Calculated properties

* WMoGeSi3 [P4mm]: PBEsol electronic density of states near the Fermi level (within about 0.4 eV) 0.154 states/eV per atom
* LiPt3CdZn3 [P-4m2], neutral Zn vacancy (next to 2 Cd, 2 Li, 6 Pt and 2 Zn), 32-atom cell: PBEsol electronic density of states near the Fermi level (within about 0.4 eV) 0.338 states/eV per atom
* Mg5In intermetallic [No. 189], Cd_In center, substitution level 1/6: PBEsol (remark: doubtful) electronic density of states near the Fermi level (within about 0.4 eV) 0.365 states/eV per atom
* Ru3Ir intermetallic [No. 221]: PBE electronic density of states near the Fermi level (within about 0.4 eV) 1.029 states/eV per atom, Drude plasma energy ħω_p averaged over directions 9.411 eV, (ρλ)_avg over directions 4.229 10⁻¹⁶ Ω m², enthalpy of mixing ΔH_mix with respect to pure Fm-3m iridium and Fm-3m ruthenium -65.08 meV/atom
* ordered Ta0.75Nb0.25C [No. 65], Pb_Ta center (site 2 of 2), substitution level 1/12: PBEsol electronic density of states near the Fermi level (within about 0.4 eV) 0.332 states/eV per atom
* Nb2WCN2 [No. 156], O_N center (next to 6 Nb), substitution level 1/8: PBE electronic density of states near the Fermi level (within about 0.4 eV) 0.125 states/eV per atom
* CaMn2Si4O12 [No. 5]: PBEsol electronic density of states near the Fermi level (within about 0.4 eV) 0.069 states/eV per atom, spin polarisation of the electronic states near the Fermi level 99.95 %, highest spin magnetic moment among all atomic sites 3.163 μ_B
* Ti2CN [No. 59], v_C^0 center, 32-atom supercell: PBEsol electronic density of states near the Fermi level (within about 0.4 eV) 0.312 states/eV per atom
* TaSiAs [No. 129]: optB88-vdW electronic density of states near the Fermi level (within about 0.4 eV) 0.245 states/eV per atom
* calcium antimonide CaSb2 [No. 11], Ga_Sb center (6-fold site), substitution level 1/16: r2SCAN electronic density of states near the Fermi level (within about 0.4 eV) 0.201 states/eV per atom
* MgPdPt2N3F3 [No. 6]: PBE electronic density of states near the Fermi level (within about 0.4 eV) 0.361 states/eV per atom
* TiWRh2 intermetallic [No. 123], Mo_W center, Mo doping level: 12.5%: PBEsol electronic density of states near the Fermi level (within about 0.4 eV) 0.863 states/eV per atom
* titanium molybdenum silicide Ti2MoSi6 [No. 21]: LDA electronic density of states near the Fermi level (within about 0.4 eV) 0.318 states/eV per atom
* LiNiAl2 intermetallic [No. 225], v_Ni^0 center, 32-atom supercell: WC electronic density of states near the Fermi level (within about 0.4 eV) 0.251 states/eV per atom
* hafnium titanium nitride HfTi2N3 [No. 164]: PBEsol electronic density of states near the Fermi level (within about 0.4 eV) 0.364 states/eV per atom
* AgAuNi4Sn4 intermetallic [No. 6]: PW91 electronic density of states near the Fermi level (within about 0.4 eV) 0.359 states/eV per atom
* WSiC2 [P3m1]: SCAN electronic density of states near the Fermi level (within about 0.4 eV) 0.367 states/eV per atom
* CSi7 [No. 115]: GFN1-xTB (tight binding) electronic density of states near the Fermi level (within about 0.4 eV) 0.078 states/eV per atom
* Sn3Ge [P-4m2]: PBEsol electronic density of states near the Fermi level (within about 0.4 eV) 0.126 states/eV per atom
* cobalt nickel silicide Co3NiSi8 [No. 47], v_Si^0 center (next to 3 Co, 1 Ni and 6 Si), 24-atom supercell: r2SCAN electronic density of states near the Fermi level (within about 0.4 eV) 0.310 states/eV per atom
* beta-AgMgSb [P4/nmm], neutral Ag-on-Sb antisite, 24-atom cell: WC electronic density of states near the Fermi level (within about 0.4 eV) 0.313 states/eV per atom
* Ge3Si7C2 [Cm]: LAK electronic density of states near the Fermi level (within about 0.4 eV) 0.037 states/eV per atom
* ordered Sn0.2Ge0.4Si0.4 [No. 160]: PBE+D3(BJ) electronic density of states near the Fermi level (within about 0.4 eV) 0.070 states/eV per atom
* Pd2Se3S [Pc], As substituting for Se (site 2 of 3), 8.33% As: rev-vdW-DF2 electronic density of states near the Fermi level (within about 0.4 eV) 0.554 states/eV per atom
* RhPt2 intermetallic [No. 164], +1.5% in-plane biaxial strain, (0001)-oriented (pseudocubic {111}): WC electronic density of states near the Fermi level (within about 0.4 eV) 1.670 states/eV per atom
* TaMoS2Se2 [No. 156], v_Mo^0 center, 24-atom supercell: vdW-DF-cx electronic density of states near the Fermi level (within about 0.4 eV) 0.654 states/eV per atom
* La2CuO4 [Cmce], N substituting for O (6-fold site), 6.25% N: PBE electronic density of states near the Fermi level (within about 0.4 eV) 0.224 states/eV per atom
* titanium molybdenum carbide TiMoC2 [No. 166], N_C center, substitution level 1/14: r2SCAN electronic density of states near the Fermi level (within about 0.4 eV) 0.322 states/eV per atom
* H-phase Ti2AlC: WC electronic density of states near the Fermi level (within about 0.4 eV) 0.394 states/eV per atom
* B11 TiAg [No. 129], In_Ag center, In doping level: 25%: LDA electronic density of states near the Fermi level (within about 0.4 eV) 0.677 states/eV per atom
* InCu3O2 [R-3m]: revPBE electronic density of states near the Fermi level (within about 0.4 eV) 0.110 states/eV per atom
* AuAg3Cu8Sn4 intermetallic [No. 8], Ag_Cu^0 center (site 6 of 6), 32-atom supercell: r2SCAN electronic density of states near the Fermi level (within about 0.4 eV) 0.273 states/eV per atom